- IrY2Si2 (P4/mbm): DFT (PBEsol) density of states within about 0.2 eV of the Fermi energy 0.495 states/eV per atom
- In2ZnLaAg (I4mm): vdW-DF3-opt1 density of states within about 0.2 eV of the Fermi energy 0.512 states/eV per atom
- CuAl (I41/amd): SCAN density of states within about 0.2 eV of the Fermi energy 0.341 states/eV per atom, mean Fermi velocity ⟨v_F⟩ 9.239 10⁵ m/s
- SnPt2ZnSr (I-4m2): HSE06 hybrid DFT density of states within about 0.2 eV of the Fermi energy 0.375 states/eV per atom
- Pd3Ru3Ge2Si (Amm2): LAK density of states within about 0.2 eV of the Fermi energy 0.583 states/eV per atom
- Nb3B2 (P4/mbm): HSE06 hybrid DFT density of states within about 0.2 eV of the Fermi energy 0.216 states/eV per atom
- SnPbIn2Rb2 (P4mm), under +1.8% shear between [001] and [110]: r2SCAN+rVV10 (remark: doubtful) density of states within about 0.2 eV of the Fermi energy 0.182 states/eV per atom
- Nb2Pd (P4/nmm): HSE06 hybrid DFT density of states within about 0.2 eV of the Fermi energy 0.648 states/eV per atom
- MoPt2-type Pt2V, (010) plane strained biaxially by -0.75%: HSE06 hybrid DFT density of states within about 0.2 eV of the Fermi energy 0.472 states/eV per atom, mean Fermi velocity ⟨v_F⟩ 6.777 10⁵ m/s, energy difference ΔE with respect to the unstrained lattice 1.627 meV/atom, mean biaxial stress (tension positive) -2.652 GPa
- Ag2LaCa (Fm-3m): r2SCAN meta-GGA density of states within about 0.2 eV of the Fermi energy 0.741 states/eV per atom, mean Fermi velocity ⟨v_F⟩ 4.563 10⁵ m/s
- Ga2Cr4VTa (I4/mmm): r2SCAN meta-GGA (remark: doubtful) density of states within about 0.2 eV of the Fermi energy 0.627 states/eV per atom, spin polarization around the Fermi energy -36.11 %, largest local spin magnetic moment μ_spin 2.516 Bohr magnetons
- AlCuNiNb (P63mc): rVV10 density of states within about 0.2 eV of the Fermi energy 0.547 states/eV per atom